amorphous SiO2 with 4.1 OH/nm², Mo(CO)6 adsorbed on a full inhibitor layer of CF3COOH (bound by CF3COOH + OH* → C2O2F3* + H2O; 3.4 per nm²), less one molecule per cell,, 1.45 nm² of surface per supercell by optB88-vdW//r²SCAN+rVV10 (remark: not checked against measurements; one patch of a glass that a learned potential made; the slab has a lower form) => molecular adsorption energy (negative if bound) -0.81 eV
bare W(110), diethyl disulfide adsorbed, 1.13 nm² cell by r²SCAN+rVV10 (remark: a lower, reacted state exists) => molecular adsorption energy (negative if bound) -2.51 eV
amorphous Si3N4 with 4.3 NH2 and 4.3 NH per nm², bis(cyclopentadienyl)cobalt adsorbed, 1.16 nm² cell by r²SCAN+rVV10 (remark: not checked against measurements; one patch of a glass that a learned potential made; the slab has a lower form) => molecular adsorption energy (negative if bound) -0.74 eV